Computed values

- ZrV3Co4Ge4 (Pm): r2SCAN meta-GGA average distance from the Zr site to its 15 nearest neighbors 2.899 Å